Calculated properties

scheelite-type CaMoO$_4$, N atom occupying an O lattice site (N$_{\mathrm{O}}$), dopant: N, 6.25% by PBE => total spin magnetic moment of the cell 1 Bohr magnetons, maximum local spin moment 0.473 Bohr magnetons
GeSi2O6 in C2 by PBEsol => mean atomic volume 13.1 Å^3/atom